Simulation summary

Ni₂SmSi₂ (I4/mmm, No. 139), neutral Si antisite on the Ni site (Si_Ni), 25-atom simulation cell, with respect to the elemental phases | DFT-PBEsol | defect formation enthalpy ΔHf 0.43 eV
AgPd₁₄Sc (P4/mmm, No. 123), neutral Pd-site vacancy (V_Pd) (site 4 of 5), 32-atom simulation cell, with respect to the elemental phases | DFT-HSE06 (remark: doubtful: it includes the strain energy of another functional's geometry) | defect formation enthalpy ΔHf 1.19 eV
CrZr₂N₃ (010) (Immm, No. 71), thickness t = 9.0 Å | DFT-PBEsol | net spin moment 0.39 Bohr magnetons per atom
IrGe2 (Fm-3m), (110) surface, 4.2 Å film | DFT-PBEsol | surface formation energy 1.17 J/m2
PtCo₃Sc₂ (P6₃/mmc, No. 194), neutral Sc-site vacancy (V_Sc), 36-atom host supercell | HISS | electronic DOS in a window of about ±0.4 eV centered on the Fermi energy 0.348 states/eV per atom | spin polarization near EF -8.69 % | net spin magnetic moment per cell 23.95 μB | highest spin magnetic moment among all atomic sites 1.955 μB
CoRuY₂, (110) slab, about 7 Å thick, with iron in place of the outermost cobalt | DFT-HSE06 | net spin moment 0.60 Bohr magnetons per atom
Au₂PdMg₈ (001) (Immm, No. 71), thickness t = 6.2 Å | DFT-PBEsol (remark: doubtful) | electronic DOS in a window of about ±0.2 eV centered on the Fermi energy 0.383 states/eV per atom
ThLi₂K₂S₄ (010) (C2/m, No. 12), thickness t = 8.2 Å | HISS | valence band maximum below the vacuum level 5.25 eV
Au₃BaSi (C2/m, No. 12), neutral Ba antisite on the Au site (Ba_Au) (8-fold site), 30-atom host supercell | BEEF-vdW | electronic DOS in a window of about ±0.4 eV centered on the Fermi energy 0.415 states/eV per atom
Al₈C₃N₄ (R3̄m, No. 166) | DFT-PBEsol | electronic DOS in a window of about ±0.4 eV centered on the Fermi energy 0.087 states/eV per atom
In₅Hf₆Sb (Cmmm, No. 65) | AM05 | electronic DOS in a window of about ±0.4 eV centered on the Fermi energy 0.635 states/eV per atom
Pd₂Pt₇ (P3̄1m, No. 162) | PET-OMat-S (machine-learned potential) | ΔEf -0.02 eV per atom
Ir6NiRu (Cmmm) | DFT-r2SCAN | electronic DOS in a window of about ±0.4 eV centered on the Fermi energy 1.062 states/eV per atom | energy relative to the composition-weighted average of Ir₃Ni and Ir₃Ru in their I4/mmm forms 12.57 meV atom⁻¹
NbAlLu₂O₇ (Cm, No. 8), neutral interstitial Nb (Nbᵢ), 33-atom host supercell | DFT-HSE06 | maximum host-atom displacement 0.459 angstrom
AlZnY₂ (Fm3̄m, No. 225) | SG4 | electronic DOS in a window of about ±0.4 eV centered on the Fermi energy 0.652 states/eV per atom
WO3 (P-421m), Ru substituting for W, 1 in 8 | DD-PBE0 | calculated energy gap between occupied and unoccupied states 1.145 eV | net spin magnetic moment per cell 2 μB | highest spin magnetic moment among all atomic sites 0.903 μB
Sn₆Au₃Pd (001) (P2₁/c, No. 14), thickness t = 4.8 Å | BEEF-vdW | electron work function 4.55 eV
HNiOCl (010) (R3m, No. 160), thickness t = 8.1 Å | HISS | net spin moment 0.50 Bohr magnetons per atom
PdYCa₂Sr (P2/m, No. 10), substitutional Ni impurity at the Pd site (Ni_Pd), 1 in every 6 substituted | DFT-r2SCAN | electronic DOS in a window of about ±0.4 eV centered on the Fermi energy 0.838 states/eV per atom
Tl₃AgTe₂ (P2₁/c, No. 14), neutral Te antisite on the Ag site (Te_Ag), 24-atom simulation cell, with respect to the elemental phases | PET-OMAD-S (machine-learned potential) | defect formation enthalpy ΔHf 0.70 eV
beta1-trinickel silicide, substitutional vanadium impurity at the Ni site, 1 in every 24 substituted | DFT-r2SCAN | electronic DOS in a window of about ±0.4 eV centered on the Fermi energy 0.584 states/eV per atom | spin polarization near EF -2.51 % | net spin magnetic moment per cell 3.015 μB | highest spin magnetic moment among all atomic sites 1.037 μB
LuCsTe₂ (112̄0) (R3̄m, No. 166), thickness t = 8.8 Å | DFT-HSE06 | calculated Eg 2.52 eV
Au₂MgF₈ (P2₁/c, No. 14), substitutional Bi impurity at the Mg site (Bi_Mg), 1 in every 4 substituted | DFT-PBEsol | net spin magnetic moment per cell 1 μB | highest spin magnetic moment among all atomic sites 0.544 μB
GaIn₃Sc₂N₆ (P3m1, No. 156) | DFT-PBEsol | calculated largest gap near EF 1.417 eV | calculated energy gap between occupied and unoccupied states 1.417 eV